{"compound": "cubic Ni4CuSe8 (0 0 1)", "space_group": "F-43m", "system": "t_film = 9.9 Å", "method": "HSE06", "calculated energy gap [eV]": 0.00}
{"compound": "Mg5In2Sn2", "system": "thin (001)-oriented layer, slab thickness of about 12 Å, indexed in the ordered cell, In atoms nearest the surface replaced with Al", "method": "HISS", "calculated energy gap [eV]": 0.00}
{"compound": "SrMnGe", "space_group": "P4/nmm", "system": "(100) surface, 9.9 Å film", "method": "r2SCAN", "calculated energy gap [eV]": 0.00}
{"compound": "rhombohedral In3Se2", "space_group": "R-3m", "method": "HSE12", "calculated energy gap [eV]": 0.00}